Computed values

| formula | symmetry | system | theory | remark | result |
|---|---|---|---|---|---|
| monoclinic Cu5 Ge1 | No. 12 | - | MS0 | doubtful: it includes the strain energy of another functional's geometry | ΔH$_{f}$ -0.03 eV/atom |
| CsCl-type yttrium monoantimonide | No. 221 | - | PBEsol | doubtful | average electron speed at the Fermi level 3.465 10⁵ m/s |
| Mg2Hg2ZnTe5 | I-4m2 | +2% biaxial strain in the (001) plane, other dimensions held | r2SCAN | - | average nearest-neighbor distance ⟨d$_{NN}$⟩ 2.810 Å; shortest Te nearest-neighbour distance 2.737 Å; longest Te–X distance (X = first-shell neighbor) 2.878 Å |
| hexagonal Cr1 N1 Zr2 | No. 194 | - | PBEsol | not the ground state | near-Fermi-level density of states (DOS, window half-width ≈ 0.2 eV) 0.607 states/eV per atom; near-E$_{F}$ spin polarization -0.03 %; highest spin moment of any atom 2.299 Bohr magnetons |